Compound & Space group & Case & Theory & Remark & E$_f$ [eV] \\
\hline
ordered LaAs$_{0.5}$Sb$_{0.5}$ & P6$_3$/mmc & neutral Sb vacancy defect, 32-atom simulation cell, with respect to the elemental phases & PBEsol & - & 2.59 \\
Al$_7$P$_3$As$_4$ & R3m & neutral Al vacancy defect (site 1 of 7), 56-atom simulation cell, with respect to the elemental phases & PBEsol & doubtful & 4.03 \\
KCuTe & P-6m2 & neutral K self-interstitial, 24-atom simulation cell, with respect to the elemental phases & PBEsol & - & 1.59 \\
HfTiNbSi$_6$ & Cm & neutral Si vacancy defect (next to 4 Hf, 1 Nb and 4 Si), 36-atom simulation cell, with respect to the elemental phases & r2SCAN+SOC & doubtful: it includes the strain energy of another functional's geometry & 2.04 \\